{"formula": "LiCa2Ga3", "sg": "Cm, No. 8", "xc": "r2SCAN, for the best-conducting or the mean polarisation", "remark": "above a zero of ε1 at 1.18 eV that is too damped to count", "energy of the lowest plasmon for the best-conducting or the mean polarisation [eV]": 12.49}
{"formula": "YCI", "sg": "C2/m, No. 12", "xc": "r2SCAN, for the best-conducting or the mean polarisation", "energy of the lowest plasmon for the best-conducting or the mean polarisation [eV]": 2.31}
{"formula": "Sr2NiSi", "sg": "P21/m, No. 11", "xc": "r2SCAN, for the best-conducting or the mean polarisation", "remark": "above a zero of ε1 at 0.20 eV that is too damped to count", "energy of the lowest plasmon for the best-conducting or the mean polarisation [eV]": 10.99}
{"formula": "PaHfCo2", "sg": "P21/m", "xc": "r2SCAN, for the best-conducting or the mean polarisation", "remark": "above a zero of ε1 at 0.59 eV that is too damped to count", "energy of the lowest plasmon for the best-conducting or the mean polarisation [eV]": 16.10}
{"formula": "Sc3Te4", "sg": "R3m, No. 160", "xc": "r2SCAN, for the best-conducting or the mean polarisation", "remark": "above a zero of ε1 at 0.70 eV that is too damped to count", "energy of the lowest plasmon for the best-conducting or the mean polarisation [eV]": 16.49}
{"formula": "Y5Se7", "sg": "C2/m, No. 12", "xc": "r2SCAN+rVV10, for the best-conducting or the mean polarisation", "energy of the lowest plasmon for the best-conducting or the mean polarisation [eV]": 1.08}
{"formula": "AlTa3N4", "sg": "Pm-3m, No. 221", "xc": "r2SCAN, for the best-conducting or the mean polarisation", "remark": "above a zero of ε1 at 4.10 eV that is too damped to count", "energy of the lowest plasmon for the best-conducting or the mean polarisation [eV]": 16.00}
{"formula": "Bi2IrO6", "sg": "P42/mnm, No. 136", "xc": "r2SCAN, for the best-conducting or the mean polarisation", "energy of the lowest plasmon for the best-conducting or the mean polarisation [eV]": 1.91}